| Compound | Case | Theory | Remark | Result |
|---|---|---|---|---|
| a-In–Ga–Zn–O with cation ratio In:Ga:Zn = 1:1:2 | O atom (bonded to 2 In, 1 Ga and 1 Zn; 2.93 Å from the defect) at an O vacancy holding one H (charge -1; as H on metal; the missing O was bonded to 1 In, 1 Ga and 2 Zn; nearest metals Zn at 2.1 Å, In at 2.3 Å, Zn at 2.3 Å, Ga at 2.5 Å and Ga at 3.4 Å) | r2SCAN | not checked against measurements; a learned potential made the glass; metals trap two of the electrons, and in HSE06 such forms are almost never as stable as charge +1; includes a lasting rearrangement of the glass; without the cell's charged background, about 0.2 eV higher per unit of positive charge; with the core hole its sign may differ | O 1s binding energy shift without final-state effects, relative to the O average in the defect-free film 0.33 eV; initial-state oxygen 1s core-electron binding energy minus that of the same atom without the defect 0.04 eV |
| 4H-carborundum | N interstitial defect, 4H polytype, neutral, 1 unpaired electron, averaged over directions | PBEsol (partly with r2SCAN force constants) + T-matrix and Boltzmann transport | the same calculation in r2SCAN missed its lab check; leaves out scattering by the defect's spin or reorientation; from a small supercell, whose images affect the defect strongly | defect concentration n_d that lowers κ_L by 10% at 300 K 4e+18 per cm³; defect concentration n_d that lowers κ_L by 50% at 300 K 7.7e+19 per cm³ |
| the Si-terminated fluorite CoSi2(111) / about 5 Å of melt-quenched TaN / Si-terminated fluorite CoSi2(111) junction | the lowest in energy of 3 small samples, listed from the bottom up, close-packed rows parallel, the two leads aligned | LAK + Landauer transport | the same calculation in r2SCAN missed its lab check on sharp joins of pure metals; a learned potential made the glass; the film has reacted with the leads | RA 4.28 fΩ m²; mean electron reflection probability 77.8 %; conductance per area from the Landauer formula 0.1818 ×10¹⁵ S/m² |
| amorphous Al2SiO5 | reaction Si-O + H2O → Si-OH + H-O of one molecule with one Si-O bond, at one 1.61 Å bond picked for a low product, with the attacked Si bonded to 4 O, and the leaving O to 1 Si and 1 Al at an angle of 113° to the bond | r2SCAN+rVV10 | a learned potential made the glass; other bonds change too; the highest of 2 saddles; a higher saddle may lie on the way | zero-point correction to E_TS, with the free gas and the empty glass as reference -0.01 eV |
| a free-standing (001) film of 6 cation layers cut from polar orthorhombic (Pca21) ZrO2 | polar axis c, 1×2 cell, with 1 × (OH⁻ added on the positive face and H⁺ added on the negative face) per 53 Å² cell | HSE06 on r2SCAN+rVV10 geometries | not checked against measurements; sensitive to the arrangement of H; the k-mesh can miss a band edge | electron affinity χ of the positively poled surface, referenced to the bulk conduction band minimum 3.55 eV; electron affinity E_vac − E_C (bulk E_C, surface with negative bound polarization charge) 2.24 eV |
| OH-terminated amorphous Ta2O5 (4.7 OH nm⁻²) | HfCl4 adsorbed on a full inhibitor layer of aniline (bound by aniline + OH* → C6H6N* + H2O; 3.9 per nm²), 1.27 nm² surface unit cell | ωB97M-V//r2SCAN+rVV10 | not checked against measurements; one patch of a glass that a learned potential made; the slab has a lower form | molecular E_ads, negative for exothermic adsorption -0.67 eV |
| oxygen-containing Σ = 13 (510)[001] symmetrical tilt boundary in body-centred cubic Mo | solute coverage of 1.32 nm⁻² | RPBE | the same calculation in r2SCAN missed its lab check | strongest-binding-site segregation energy, relative to the most stable site in bulk Mo (negative if bound) -2.42 eV |
| Nb/o-HfO2/Nb stack in short circuit ((001)-oriented Pca2_1 film, (110)-oriented metal) | 8 cation layers thick, bcc Nb strained to match the film, single domain with abrupt interfaces, polarization relative to cubic fluorite | r2SCAN+rVV10 | not checked against measurements | out-of-plane polarization ratio P_mid-film/P_bulk 106 % |
| CdHfO3 with the perovskite structure | R3c, fully optimized at zero pressure, pseudocubic axes ordered a ≤ b ≤ c, single-domain fixed-cell response at 0 K | PBEsol | not checked against measurements | smallest principal static dielectric constant ε_s,min 22.3; intermediate principal component of the diagonalized static dielectric tensor 22.3; highest principal value of the static permittivity tensor 32.3 |
| first intermediate in the cleavage of the Zr–O bond of the ZrO2 cluster model Zr(OH)3-OZr(OH)3 by HF2⁻ in water | 3 further explicit waters, etchant at 1 mol/L, a path on which the metal first binds the new group; at this point: with the bond whole and a new group other than water on the metal | ωB97M-V/SMD//B3LYP-D4 | - | Wiberg bond order between the central Zr and the leaving O 0.79; IAO atomic charge at the Zr centre 1.72 e; IAO-derived partial atomic charge on the O being displaced -0.85 e; Wiberg bond index (WBI) for the new Zr-F bond 0.59 |
| wurtzite Al0.75Sc0.25N with Lu on 12.5% of the cation sites | stress-free, one quasi-random Al30Sc12Lu6N48 cell | LDA | - | ε_⊥(0) relative to c at fixed strain 9.96; ε_33^S (static) 14.65 |
| OH-terminated amorphous SiO2 (4.1 OH nm⁻²) | reaction O-H* + Hf(NEtMe)4 → O-Hf(NEtMe)3* + HNEtMe (Hf(NEtMe)4 = tetrakis(ethylmethylamido)hafnium) at a full inhibitor layer of acetic acid (bound by AcOH + OH* → C2H3O2* + H2O; 3.4 per nm²), less one molecule per cell,, 1.45 nm² surface unit cell | rev-vdW-DF2//r2SCAN+rVV10 | not checked against measurements; from a constrained structure, not a true saddle; one patch of a glass that a learned potential made; the slab has a lower form | ΔE_TS (vs. separated reactants) -0.69 eV; surface reaction barrier starting from the adsorbed state 0.11 eV |
| bare (110) face of tungsten | reaction HfCp(NMe2)3 → C11H22HfN3* + H* (by C-H scission; HfCp(NMe2)3 = (cyclopentadienyl)tris(dimethylamido)hafnium) at a full inhibitor layer of butyl(dimethylamino)dimethylsilane (bound by SiMe2(nBu)(NMe2) → SiC8H20N* + ½ H2; 2.0 per nm²), 1.48 nm² surface unit cell | optB88-vdW//r2SCAN+rVV10 | not checked against measurements; a product has no bond to the surface, and might desorb | reaction energy from the separated reactants to the adsorbed products -0.19 eV |
| Ti at an Al site of the [001] Σ5 (310) symmetric tilt grain boundary in θ-CuAl2 | replacing aluminum 1.6 Å from the grain-boundary plane, one solute atom for every 0.91 nm² | r2SCAN | not checked against measurements | segregation energy E_seg (zero: solute substituting in bulk CuAl2, negative: bound) 0.07 eV |
| hydroxylated α-Al2O3(0001) (15.3 bridging OH/nm²) | O atom (in C6H17HfN2O; bonded to H and Hf; accepting an H bond from O) of the adsorbed product of the step O-Hf(NEtMe)3* + H2O → O-Hf(NEtMe)2(OH)* + HNEtMe (earlier: Hf(NEtMe)4 binds at O-H and loses NEtMe as HNEtMe), surface concentration Γ = 0.73 nm⁻² | r2SCAN+rVV10 | the product may have lower forms | O-H bond distance 0.96 angstrom; O-Hf bond distance 2.05 angstrom; H···A contact length of the accepted hydrogen bond (D = O) 2.00 angstrom; height along the surface normal, measured from the adsorbate-free slab's topmost heavy atom 2.3 angstrom |
| cubic dysprosium(III) oxide | N interstitial defect | r2SCAN with HSE06 band edges | a lower state may be missing; the guest may have taken a host atom's site; a further charge may be stable | lowest stable charge state q -3 e |
| bare TiN(100) | inhibitor layer of methanethiol (bound by MeSH → CH3S* + ½ H2), 1.78 nm² cell | rev-vdW-DF2//r2SCAN+rVV10 | r2SCAN+rVV10 missed its lab check on layers' densities and losses; its electronic state is in doubt | reaction energy per molecule for raising the grafting density from 3.9 to 5 nm⁻² -1.06 eV; reaction energy per molecule for raising the grafting density from 5 to 5.6 nm⁻² -0.99 eV; reaction energy per molecule for raising the grafting density from 5.6 to 6.2 nm⁻² -0.35 eV; reaction energy per molecule for raising the grafting density from 6.2 to 6.7 nm⁻² -0.12 eV |
| H* + SiCH3* → Si* + CH4* on Co(0001) | - | harmonic transition-state theory on r2SCAN+rVV10//rev-vdW-DF2 | the same calculation in rev-vdW-DF2 missed its lab check on barriers | log10 of the forward rate constant in site⁻¹ s⁻¹ at 200 °C and unit coverages -11.3; log10 of the forward rate constant in site⁻¹ s⁻¹ at 300 °C and unit coverages -7.0; log10 of the forward rate constant in site⁻¹ s⁻¹ at 400 °C and unit coverages -4.0; log10 k_b (s⁻¹ per site, unit coverages) at 300 °C -0.4 |
| bare (001) surface of C54-TiSi2 | F atom (bonded to Si and Ti of the surface) of reacted WF6 (split into F4W (on Si and Ti), F (on Si and Ti) and F (on Ti)), surface concentration Γ = 0.64 nm⁻² | RPBE ΔSCF on r2SCAN+rVV10 geometries | its lab check passed, but had no case like this; the thin slab distorts; the surface is metastable, as it has a lower form; other products may be lower | Fermi-referenced F 1s XPS binding energy calibrated to a single measured peak 685.71 eV |
| silicon-doped wurtzite ZnO (4.17% of the cation sites) with 4.17% compensating cation vacancies | relaxed lattice parameters and positions (zero stress), one Zn44Si2O48 SQS, no configurational averaging | HSE06 | this method missed its lab check | calculated band gap (counting any defect levels) 2.39 eV |
| N(CH3)2 adlayer on Si-terminated NbSi2(10-12) | 1.53 nm² surface supercell | RPBE//rev-vdW-DF2 | not checked against measurements; the surface itself rearranges | mean energy of formation per adspecies at a surface density of 4.6 nm⁻², relative to CH4(g), NH3(g) and H2(g) 2.36 eV; mean energy of formation per adspecies at a surface density of 5.2 nm⁻², relative to CH4(g), NH3(g) and H2(g) 2.61 eV; mean energy of formation per adspecies at a surface density of 5.9 nm⁻², relative to CH4(g), NH3(g) and H2(g) 2.89 eV |
| gaseous (tert-butylimido)tris(dimethylamido)tantalum (Ta(NtBu)(NMe2)3) | C atom (bonded to 3 H and C; one of 3 alike), isolated molecule | PBEsol ΔSCF on r2SCAN+rVV10 geometries | its lab check passed, but lacked some of these elements | E_B(C 1s) (E_vac = 0, calibrated to one experimental line) 289.81 eV; XPS chemical shift of C 1s vs. C bonded to 4 H in CH4(g) -1.03 eV |
| W adatom on a free-standing 1T-TiS2 monolayer with a nearest-neighbour S divacancy across the layer, one vacancy in the top and one in the bottom face | - | HSE06+rVV10 on r2SCAN+rVV10 geometries | the same calculation in r2SCAN+rVV10 missed its lab check; the empty opening is metastable | E_TS (through-sheet penetration, free atom = 0) -3.96 eV; energy at the through-sheet saddle point with respect to an adatom on the defect-free sheet 1.32 eV |
| the product complex of the gas-phase ligand exchange Al(CH3CH(CH3)O)(CH3)2 + Zn(C2H5)2 → Al(C2H5)(CH3)2 + Zn(CH3CH(CH3)O)(C2H5) | singlet | PW6B95-D3(BJ)//ωB97X-D3(BJ) | not checked against measurements | enthalpy at 298 K with respect to the infinitely separated reactants -90.3 kJ mol⁻¹ |